DFT results

[HSE06 hybrid DFT] intermetallic TaPd2 (space group Immm, No. 71), ε = -2.25% along [001], all other strain components zero: calculated energy band gap = 0.00 eV